Simulation summary

Crystal & Symmetry & Case & Functional & Remark & Result \\
\hline
Cl/CoSi(100) (Co/Si termination, Si precoverage 16.2 nm⁻²) & - & 1.17 nm² surface supercell & rev-vdW-DF2 & the surface itself rearranges; the layer rearranges into a lower form than its reference; the layer is metastable & net Bader charge on the adsorbate -0.74 e; work function change on adsorption 0.46 eV; highest harmonic wavenumber of the adsorbate 325 cm-1 \\
wurtzite GaN & P63mc & S on N's site next to a vacancy of N, net spin 0 μB at charge +2 and 1 μB at charge +1 & HISS + one-dimensional multiphonon theory with HSE06 coupling & the pair isn't bound at some charges; from an extrapolated curve; such values missed their lab check badly, and real capture can be far faster & direct multiphonon capture cross-section at 300 K (electron capture at charge +2) 2.1e-14 cm² \\
am-SiO2 with a surface OH concentration of 4.1 per nm² & - & O atom (in a molecule with no bond to the surface; bonded to H and Si; accepting an H bond from O, donating an H bond to O) of intact adsorbed SiMe3(OH), adsorbate coverage of 0.69 per nm² & r²SCAN ΔSCF on r²SCAN+rVV10 geometries & its lab check passed, but had no case like this; one small patch, and a learned potential made the glass; the surface is metastable, as it has a lower form & core-level O 1s binding energy (from the vacuum level of the adsorbate-free surface, calibrated to one measured line) 537.80 eV; core-level O 1s binding-energy shift (relative to the substrate's own line) -0.40 eV; initial-state part of the O 1s shift (relative to the substrate's own line) -0.61 eV; final-state (screening) part of the O 1s shift (relative to the substrate's own line) 0.21 eV \\
diamond cubic Si & Fd-3m & Bi on Si's site next to Se on Si's site, charge 0, spin 1/2, about C3v symmetry, nucleus: Si with 4 Si at 2.36 to 2.37 Å, 5.81 Å from the atom with the most spin, mean of 6 alike & DD-PBE0 on HSE06 geometries & probably depends on the cell's size; the isotropic part lacks core polarization & isotropic ²⁹Si hyperfine coupling a -19.7 MHz; axial ²⁹Si hyperfine coupling b (A∥ = a + 2b) -0.43 MHz \\